Simulation summary

Task: estimate the DFT-LDA result for NbVO4 (space group Pmma, no. 51).
Answer: calculated bandgap energy 0.00 eV

Task: estimate the HSE06@PBE result for TaSbO5 (space group I4mm, no. 107).
Answer: calculated bandgap energy 3.61 eV